Calculated properties

crystal & case & method & remark & closest bonding distance of adsorbate O to surface Ge [Å] & closest H···O hydrogen-bonding contact, surface O-H as donor [Å] & largest Δd(O-O) on adsorption [Å] \\
\hline
O$_{3}$ on Ge(100)-(2×1) bearing an OH–H pair on every dimer in the same-side (non-alternating) arrangement along the row & molecularly adsorbed at 0.78 per nm² & r2SCAN+rVV10 & at best metastable, as a reacted form is lower in r2SCAN+rVV10; a bond of the surface opens & 1.84 & 2.06 & 0.217 \\